First-principles data

Calculations on Cd<sub>Sn</sub> (4-fold site) in Ba<sub>2</sub>Pd<sub>4</sub>Sn<sub>3</sub>Bi (P-4m2, no. 115) (1 of 9 replaced) with BEEF-vdW yield a density of states within about 0.4 eV of the Fermi level of 0.528 states/eV per atom.
Calculations on Li<sub>Ir</sub> in B2 IrAl (Pm-3m, no. 221) (1 of 16 replaced) with DFT-r2SCAN yield a density of states within about 0.4 eV of the Fermi level of 0.165 states/eV per atom.
Calculations on neutral H<sub>i</sub> in Ta<sub>6</sub>W<sub>5</sub>Ru (Immm, no. 71) (24-atom supercell) with r²SCAN+SOC yield a density of states within about 0.4 eV of the Fermi level of 0.470 states/eV per atom.
With r²SCAN+rVV10+SOC, we obtain for Cl<sub>Se</sub> (site 3 of 7) in TiMo<sub>3</sub>Se<sub>7</sub>Te (P1, no. 1) (1 of 14 replaced) a density of states within about 0.4 eV of the Fermi level of 0.342 states/eV per atom.
With vdW-DF-C09, we obtain for Ni substituting for Co in Co4InO8 (F-43m) (1 in 8) a density of states within about 0.4 eV of the Fermi level of 0.803 states/eV per atom, a spin polarisation near the Fermi level of -14.50 %, a net spin moment of the cell of 0.858 μB and a largest spin moment on one atom of 0.186 μB.
Calculations on neutral Vac<sub>W</sub> (site 2 of 2) in VW<sub>4</sub>Si<sub>10</sub> (Fmmm, no. 69) (45-atom supercell) with DFT-HSE06 yield a density of states within about 0.4 eV of the Fermi level of 0.210 states/eV per atom.
With DFT (LDA), we obtain for Se substituting for As in In2AlN2As (P3m1) (1 in 4) a density of states within about 0.4 eV of the Fermi level of 0.074 states/eV per atom.
With HISS, we obtain for neutral Al<sub>W</sub> (next to 12 Al) in TiW<sub>2</sub>Al<sub>5</sub> (P4/mmm, no. 123) (32-atom supercell) a density of states within about 0.4 eV of the Fermi level of 0.311 states/eV per atom.
Calculations on TiAl<sub>3</sub>N<sub>4</sub> (I4/mmm, no. 139) with DFT (LDA) yield a density of states within about 0.4 eV of the Fermi level of 0.272 states/eV per atom.
Calculations on W<sub>3</sub>VS<sub>7</sub>Te (P1, no. 1) with BEEF-vdW (remark: doubtful) yield a density of states within about 0.4 eV of the Fermi level of 0.410 states/eV per atom.
With MS-PBEl, we obtain for neutral Y<sub>Ba</sub> (site 1 of 2) in Ba<sub>3</sub>YSb<sub>2</sub>O<sub>9</sub> (P-3m1, no. 164) (30-atom supercell) (remark: doubtful: the cell's symmetry or starting geometry may have kept it from a lower structure) a density of states within about 0.4 eV of the Fermi level of 0.070 states/eV per atom.
With DFT-PBEsol, we obtain for Cd<sub>Zn</sub> in BaPtZn (P6<sub>3</sub>/mmc, no. 194) (1 of 12 replaced) a density of states within about 0.4 eV of the Fermi level of 0.439 states/eV per atom.
With DFT-PBEsol, we obtain for Si substituting for Cu in Cu3AsS4 (P-43m) (1 in 12) a density of states within about 0.4 eV of the Fermi level of 0.377 states/eV per atom.
With AM05, we obtain for HfCo<sub>2</sub>NiSi<sub>5</sub> (P3m1, no. 156) a density of states within about 0.4 eV of the Fermi level of 0.383 states/eV per atom.
With DFT-PBEsol, we obtain for Sc substituting for Pt in L12 FePt3 (Pm-3m) (16.7% Sc) (remark: not the ground state) a density of states within about 0.4 eV of the Fermi level of 0.903 states/eV per atom, a spin polarisation near the Fermi level of -48.25 %, a net spin moment of the cell of 6.721 μB and a largest spin moment on one atom of 2.919 μB.
Calculations on Zn<sub>Ti</sub> (6-fold site) in α-Ti<sub>3</sub>C<sub>2</sub>Si (1 of 24 replaced) with DFT-r2SCAN yield a density of states within about 0.4 eV of the Fermi level of 0.283 states/eV per atom.
With DFT-PBEsol, we obtain for YRhBi2 (P4/nmm) a density of states within about 0.4 eV of the Fermi level of 0.641 states/eV per atom.
Calculations on Hf<sub>3</sub>Ta<sub>4</sub>NbC<sub>8</sub> (Cm, no. 8) with r²SCAN+D3(BJ)-ATM yield a density of states within about 0.4 eV of the Fermi level of 0.268 states/eV per atom.
Calculations on MnNi<sub>2</sub>Al<sub>4</sub> (R-3m, no. 166) with r²SCAN+rVV10 yield a density of states within about 0.4 eV of the Fermi level of 0.380 states/eV per atom, a spin polarisation near the Fermi level of -14.87 % and a largest spin moment on one atom of 3.346 μB.
Calculations on neutral Ir<sub>Ti</sub> in Ti<sub>3</sub>Ir<sub>2</sub>Zn<sub>3</sub> (P-62m, no. 189) (24-atom supercell) with r²SCAN+SOC yield a density of states within about 0.4 eV of the Fermi level of 0.531 states/eV per atom.
Calculations on Pt<sub>3</sub>Al<sub>2</sub> (P6<sub>3</sub>/mmc, no. 194) with DFT-r2SCAN yield a density of states within about 0.4 eV of the Fermi level of 0.208 states/eV per atom.
Calculations on Mg<sub>Al</sub> (next to 1 N) in Ga<sub>2</sub>Al<sub>3</sub>N<sub>3</sub>P<sub>2</sub> (R3m, no. 160) (1 of 12 replaced) with optB88-vdW yield a density of states within about 0.4 eV of the Fermi level of 0.099 states/eV per atom.
Calculations on neutral V<sub>Ni</sub> (site 2 of 3) in Y<sub>2</sub>Ni<sub>4</sub>CuAs<sub>3</sub> (P-4m2, no. 115) (30-atom supercell) with DFT-HSE06 yield a density of states within about 0.4 eV of the Fermi level of 0.327 states/eV per atom.
With PBEsol+SOC, we obtain for Ta<sub>Pu</sub> in PuNiGa (P31m, no. 157) (1 of 9 replaced) (remark: not the ground state) a density of states within about 0.4 eV of the Fermi level of 1.704 states/eV per atom, a net spin moment of the cell of 35.27 μB, a largest spin moment on one atom of 4.456 μB and a largest orbital moment on one atom, in size of 2.683 μB.
Calculations on Ba<sub>2</sub>SrPd<sub>4</sub>Bi<sub>3</sub> (C222, no. 21) with mBEEF yield a density of states within about 0.4 eV of the Fermi level of 0.462 states/eV per atom.
Calculations on NiNbP2 (P63/mmc) with DFT-PBEsol yield a density of states within about 0.4 eV of the Fermi level of 0.395 states/eV per atom.
Calculations on neutral La<sub>Ca</sub> in CaLa<sub>2</sub>Zn (P4/mmm, no. 123) (32-atom supercell) with DFT-r2SCAN yield a density of states within about 0.4 eV of the Fermi level of 1.150 states/eV per atom.
Calculations on fluorite-type PuH<sub>2</sub> with HSE12 (remark: not the ground state) yield a density of states within about 0.4 eV of the Fermi level of 0.461 states/eV per atom, a spin polarisation near the Fermi level of 85.66 % and a largest spin moment on one atom of 4.586 μB.
Calculations on TiNb (I4/mmm, no. 139) with DFT-PBEsol yield a density of states within about 0.4 eV of the Fermi level of 1.641 states/eV per atom.
With DFT-r2SCAN, we obtain for neutral C<sub>i</sub> in La<sub>2</sub>Pd<sub>5</sub>P<sub>2</sub> (P4/mmm, no. 123) (36-atom supercell) a density of states within about 0.4 eV of the Fermi level of 0.322 states/eV per atom.
With SG4, we obtain for Sc2CrC2 (C2/m) a density of states within about 0.4 eV of the Fermi level of 0.618 states/eV per atom.
Calculations on neutral H<sub>i</sub> in Ca<sub>3</sub>AuIn<sub>3</sub>Ge<sub>2</sub> (P31m, no. 157) (27-atom supercell) with rev-vdW-DF2 yield a density of states within about 0.4 eV of the Fermi level of 0.260 states/eV per atom.